First-principles data

When YMoN3 (C2/c) is calculated with DFT-r2SCAN, the volume per atom is 15 Å3/atom. When Ag3AsSe4 (Pmn2_1) is calculated with DFT-HSE06, the calculated band gap is 0.9 eV. When Cd4OS3 (Pmn2_1) is calculated with r2SCAN+rVV10, the heat of formation is -0.9 eV atom⁻¹. We ran DFT-r2SCAN on LiFe6Ge6 (P6/mmm) and found that its bulk modulus B is 125 GPa. We ran DFT-r2SCAN on SrTh3Bi4 (Cmmm) and found that its shear modulus is 32 GPa and its Young's modulus of elasticity is 81 GPa. When Ca4AsCl5 (C2/m) is calculated with DFT-r2SCAN, the volume per atom is 28 Å3/atom. We ran DFT-r2SCAN on ZrMn6Si6 (P6/mmm) and found that its net magnetic moment μ is 0.0 Bohr magnetons per atom. We ran DFT-r2SCAN on Zn2VO4 (Imma) and found that its density is 5.53 g cm⁻³, its ΔE vs. competing phases is 25 meV/atom and its atomization energy per atom is 4.75 eV atom⁻¹. In the lab, Zn2VO4 (Fd-3m) shows a density of 5200 kg/m³. We ran DFT-r2SCAN on TiNbC2 (R-3m) and found that its net magnetic moment μ is 0.0 Bohr magnetons per atom. When AgIn3As2Se2 (P-4m2) is calculated with derived from the RPA on the volume (on r2SCAN's orbitals), the density calculated in the random-phase approximation is 5.63 g cm⁻³. When Fe3B4 (Immm) is calculated with DFT-r2SCAN, the maximum atomic magnetic moment μ_max is 1.82 Bohr magnetons, the saturation magnetisation μ_0M_s is 0.00 T, the magnitude of the spin polarisation P at the Fermi energy is 0.00 % and the energy change from FM to the most stable non-FM ordering is -12 meV per magnetic atom. We ran r2SCAN+rVV10 on SnSiTe3 (P-31m) and found that its −ΔE_rxn for O2 uptake is 8.79 eV per molecule and its O2 mass uptake (step 1) is 6.0 %.